Simulation summary

Task: estimate the rev-vdW-DF2 result for the reaction RuO(dmbd)* → RuO* + dmbd* on Ru(10-15) (dmbd: 2,3-dimethylbutadiene).
Answer: breaking Ru-C bond distance at the TS 3.59 angstrom, modulus of the imaginary harmonic frequency of the transition structure on a rigid slab 39 cm-1, q_ads(TS), net Bader charge -0.98 e and zero-point energy correction to the forward activation energy -0.01 eV